| compound | space group | experiment | method | high-frequency relative permittivity | refractive index | refractive index anisotropy (Δn) | normal-incidence reflectivity from ε∞ | electronic polarizability [Å³ per formula unit] |
|---|---|---|---|---|---|---|---|---|
| CaO2 | I4/mmm | refractive index 1.895 (tetragonal, at 589 nm) | HSE06 hybrid DFT | 3.02 | 1.74 | 0.071 | 0.072 | 3.45 |